When S2 Se2 Ta1 W1 (P3m1, no. 156) (+0.5% biaxial strain in the (0001) plane) is calculated with PBE+D3(BJ), the relative change in the (0001) interplanar spacing is -0.132 %.
We ran PBEsol on CuPt-ordered InGaAs2 (R3m) (+1.5% biaxial strain in the (0001) plane) and found that its relative change in the (0001) interplanar spacing is -0.831 %.